Simulation summary

* PbSn4Si3 (space group Amm2): DFT-PBEsol theoretical band gap 0.00 eV
* N2S3O2 (space group C2/c): HSE06+D3(BJ) theoretical band gap 2.18 eV